| Formula | Case | Functional | Remark | Result |
|---|---|---|---|---|
| TiBr3 adsorbed on the Si-terminated TiSi(210) surface (b < c < a) | - | RPBE//rev-vdW-DF2 | the same calculation in rev-vdW-DF2 missed its lab check on binding energies | harmonic free energy of adsorption at 10 Pa and 200 °C -0.44 eV; harmonic free energy of adsorption at 10 Pa and 300 °C -0.16 eV; harmonic free energy of adsorption at 10 Pa and 400 °C 0.12 eV |
| bare W(110) | H2O adsorbed on a full inhibitor layer of methanesulfonic acid (bound by MeSO3H → CH3SO3* + ½ H2; 6.1 per nm²), 1.48 nm² cell, gas at 10 Pa | transition-state theory on rev-vdW-DF2//r2SCAN+rVV10 | r2SCAN+rVV10 missed its lab check on layers' densities and losses; includes a rearrangement of the surface | log10 of the equilibrium fractional coverage by the intact molecule at 250 °C, ignoring reactions -0.1 |
| pristine Ru(0001) | (cyclopentadienyl)trimethoxohafnium adsorbed, surface cell area 1.01 nm² | RPBE//r2SCAN+rVV10 | not checked against measurements | molecular E_ads, negative for exothermic adsorption 0.37 eV |
| a-Si2N2O with coverages of 1.7 nm⁻² for NH2, 3.4 nm⁻² for OH and 3.4 nm⁻² for NH | etch step (*NH)(*O)SiF2 + H2O(g) → (*NH)SiF2(OH) + *OH (H2O breaking the Si-O back bond; once the site has reacted with 1 HF), at the Si that starts bonded to F at 1.58, F at 1.60, O at 1.62 and N at 1.68 Å, whose 1.62 Å bond breaks, 1.18 nm² cell | r2SCAN+rVV10 | one patch of a glass that a learned potential made; one site of one small amorphous model; the surface is metastable, as it has a lower form | barrier ZPE correction (referenced to the adsorbed initial state) -0.10 eV; zero-point correction to the barrier measured from the separated reactants 0.00 eV; zero-point vibrational energy (ZPVE) correction to the pre-reaction adsorption energy 0.1 eV |